Formula; Symmetry; Case; Method; Remark; Computed band gap [eV]
Al2CaSb2; R-3m; -; rSCAN; doubtful: the gap is so narrow that the bands may be crossed or inverted; 0.1
VCrNi8; P4/m; -1.2% biaxial strain in the (001) plane; DFT-HSE06; -; 0.0
KCsBr2; Fm-3m; -; DD-RSH-CAM; -; 7.1
Cd2Ba2O2SeTe; P3m1; keeping the Ba2Zn2O2SeTe lattice; DFT-HSE06; -; 1.9